First-principles data

## CuInSbSe4 (Imma)
r2SCAN results
E$_f$: -0.38 eV atom⁻¹

## F$_6$NiRu (P312)
r2SCAN results
E$_f$: -2.06 eV atom⁻¹

## CdGe$_2$ (R$\bar{3}$m)
r2SCAN-L results
E$_f$: 0.22 eV atom⁻¹

## K2NaZnF6 (I4/m)
WC results
E$_f$: -2.49 eV atom⁻¹

## C$_{12}$H$_{10}$Cl$_2$ZnN$_2$O$_4$ (P$\bar{1}$)
rVV10 results
E$_f$: -0.48 eV atom⁻¹

## Nb$_2$Se (P4/nmm)
HSE06+D3(BJ) results
E$_f$: -0.67 eV atom⁻¹

## AlNaTe$_2$ (I$\bar{4}$2d)
optPBE-vdW results
E$_f$: -0.73 eV atom⁻¹

## Cu$_3$FrK$_2$Sb$_2$ (R$\bar{3}$m)
PET-MAD-S 1.6 (machine-learned potential) results
E$_f$: -0.31 eV atom⁻¹